[PBEsol ΔSCF on r2SCAN+rVV10 geometries] bare, unpassivated (110) GaAs, Xe atom (no bond to the surface) of reacted XeF2 (split into Xe (with no bond to the surface), F (on Ga) and F (on As)), adsorption density 0.74 nm⁻² (remark: not checked against measurements; other products may be lower): ΔBE(Xe 3d5/2) vs. gas-phase XeF₂ (reference Xe bonded to 2 F) = -4.39 eV
[PBEsol ΔSCF on r2SCAN+rVV10 geometries] bare, unpassivated (101̄0) AlN, Xe atom (bonded to Al of the surface) of reacted XeF2 (split into Xe (on Al) and 2 × F (on Al)), adsorption density 1.08 nm⁻² (remark: not checked against measurements; other products may be lower): ΔBE(Xe 3d5/2) vs. gas-phase XeF₂ (reference Xe bonded to 2 F) = -3.99 eV